DFT results

orthorhombic GeSi$_{2}$C$_{3}$ (space group Cmc2$_{1}$, orthorhombic), (100)-oriented surface / r²SCAN / surface formation energy: 2.67 J m-2
(N2O)(CF4)2(PF5)5 (space group Cm) / r2SCAN+rVV10 / compression modulus: 10 GPa
rhombohedral RbBiF$_{4}$ (space group R$\bar{3}$m, rhombohedral) / r2SCAN+U / total magnetic moment per atom: 0.00 Bohr magnetons per atom
cubic LiCu$_{3}$S$_{2}$ (space group Pn$\bar{3}$m, cubic) / r²SCAN / energy relative to the most stable decomposition products: 72 meV/atom